Calculated properties

When CsCdAs3O6 in R3 is calculated with r2SCAN+D3(BJ), the calculated minimum direct band gap is 3.208 eV.
We ran DFT (PBE) on Pb2BiNbO6 in Amm2 (remark: without LO-TO splitting) and found that its maximum zone-center phonon frequency (no LO-TO splitting) is 786 1/cm.
When TaHfSi2 in R-3m, No. 166 (+2% uniaxial deformation along [11-20], cell otherwise fixed) is calculated with DFT (PBEsol), the calculated energy gap is 0.00 eV.
We ran PBEsol0 on příbramite (CuSbSe2) in Pnma (+1.2% biaxial strain in the (010) plane) and found that its calculated energy gap is 1.78 eV. In the lab, CuSbSe2 (orthorhombic, Pnma) shows an optical gap of 1.05 eV (single crystal, solvothermally grown).